DFT results

* NiAs-type MnSb (P63/mmc): r2SCAN magnetization μ_0M (r2SCAN) 1.00 T
* MnIr2Al4 (R-3m): r2SCAN magnetization μ_0M (r2SCAN) 0.38 T, self-consistent r2SCAN anisotropy field -21.6 T, upper bound on (BH)_max from self-consistent r2SCAN 0 kJ/m³, magnetic hardness parameter κ (self-consistent r2SCAN) 0.00
* CaFe4B4 (P42/n): r2SCAN magnetization μ_0M (r2SCAN) 0.00 T
* FeCo5Ge3 (P63/mcm): r2SCAN magnetization μ_0M (r2SCAN) 0.50 T
* CoZn3 (I4/mmm): r2SCAN magnetization μ_0M (r2SCAN) 0.24 T
* eta-manganese(II) nitride: r2SCAN magnetization μ_0M (r2SCAN) 0.00 T
* epsilon carbide (Fe3C): r2SCAN magnetization μ_0M (r2SCAN) 2.00 T, self-consistent r2SCAN anisotropy field 1.6 T, upper bound on (BH)_max from self-consistent r2SCAN 793 kJ/m³, magnetic hardness parameter κ (self-consistent r2SCAN) 0.64
* Fe2MnGa (Immm): r2SCAN magnetization μ_0M (r2SCAN) 1.92 T, self-consistent r2SCAN anisotropy field 0.2 T, upper bound on (BH)_max from self-consistent r2SCAN 315 kJ/m³, magnetic hardness parameter κ (self-consistent r2SCAN) 0.25
* Fe5Si2B (I4/mcm): r2SCAN magnetization μ_0M (r2SCAN) 0.00 T
* Fe3SnGe2 (P6/mmm): r2SCAN magnetization μ_0M (r2SCAN) 0.00 T
* Nb2Fe3Co (P63/mmc): r2SCAN magnetization μ_0M (r2SCAN) 1.26 T, self-consistent r2SCAN anisotropy field 3.1 T, upper bound on (BH)_max from self-consistent r2SCAN 316 kJ/m³, magnetic hardness parameter κ (self-consistent r2SCAN) 1.12
* LaO(O2) (Cmcm): r2SCAN magnetization μ_0M (r2SCAN) 0.00 T